zirconium niobium oxide (ZrNbO₄) in No. 166, [0001] axis strained uniaxially by +2% by r²SCAN → calculated VBM–CBM gap 0.00 eV